First-principles data

Within LC-ωPBE-D3(BJ)/SMD//B3LYP-D4 with no outer waters, the aqueous equilibrium [YF(H2O)7]²⁺ + F⁻ ⇌ [YF2(H2O)6]⁺ + H2O (remark: the same calculation in ωB97M-V/SMD missed its lab check; the method's mean absolute error on like measurements is 8.8 log units) is found to have a log stability constant (log₁₀ K) at 25 °C of 14.7.

Within rev-vdW-DF2, an ordered monolayer of the alcohol C12H26O (R-OH → RO* + H*, R = dodecyl, H* on a surface anion) on bare Cu2O(111) (4.84 molecules per nm², 3 per cell) (remark: this kind of calculation missed its lab check; such tilts were far too large; a non-stoichiometric surface may be more stable; not every molecule is bonded to the surface; protons moved, so the layer isn't quite the equation's product; includes a rearrangement of the surface) is found to have a mean tilt angle θ of the tails relative to the surface normal of 32 deg.

Within PBEsol, Ag solute atom at the [0001]-tilt Σ7 (21$\bar{3}$0) symmetric GB in hexagonal close-packed Ru (area per solute atom of 0.61 nm²) (remark: only its sign in r2SCAN was checked against measurements; the host has moments that may be an artifact) is found to have a free-surface minus interface segregation energy per solute atom (Rice-Wang, negative = embrittling), with the solute at its as-cleaved surface site of -0.48 eV.

Within binary-encounter-Bethe (BEB) theory on Hartree-Fock orbitals with an ωB97M-V threshold, gaseous Ge(SiCl3)Cl3 (name: trichloro(trichlorosilyl)germane) (remark: not checked against measurements) is found to have an ionization rate constant K$_{iz}$ for Maxwellian electrons at T$_{e}$ = 2 eV of 2.6e-16 m³/s, an ionization rate constant K$_{iz}$ for Maxwellian electrons at T$_{e}$ = 3 eV of 2.9e-15 m³/s, an ionization rate constant K$_{iz}$ for Maxwellian electrons at T$_{e}$ = 5 eV of 2.4e-14 m³/s and an ionization rate constant K$_{iz}$ for Maxwellian electrons at T$_{e}$ = 10 eV of 1.4e-13 m³/s.

gaseous TeO2 (name: tellurium dioxide) was studied in binary-encounter-Bethe (BEB) theory on Hartree-Fock orbitals with an ωB97M-V threshold (remark: not checked against measurements), where its maximum of the total ionization cross section σ$_{ion}$(E) for electron collisions equals 6.85 Å² and its peak position of the electron-impact ionization cross section equals 82 eV.

Within ωB97M-V//ωB97X-D3(BJ), Br-atom loss on electron ionization of gaseous GaBr$_{3}$(CO) (products: GaBr$_{2}$(CO)⁺ + Br + 2 e⁻) (remark: not checked against measurements) is found to have a thermochemical threshold E$_{th}$(0 K) of 10.83 eV.

Au on Al's site in alpha-Al2O3 in R-3c (charge -2, atom: Al with 6 O at 1.87 to 1.96 Å, 3.2 Å from the defect) was studied in r2SCAN ΔSCF (remark: such values missed their lab check, which had only other elements), where its Al 2p core-level shift relative to the perfect crystal equals -1.24 eV, its initial-state component of the aluminum 2p XPS chemical shift, referenced to the defect-free host equals -1.24 eV and its ΔE$_{B}$(Al 2p) due to final-state effects (vs. the pristine host) equals 0.00 eV.

Within harmonic transition-state theory on RPBE//rev-vdW-DF2, H atom transfer from adsorbed SiH$_{2}$F to the Si-terminated Mo$_{3}$Si(110) surface, leaving SiHF* is found to have a log10 k$_{f}$(200 °C) in s⁻¹ of 11.1, a log10 k$_{f}$(300 °C) in s⁻¹ of 11.5 and a log10 k$_{f}$(400 °C) in s⁻¹ of 11.8.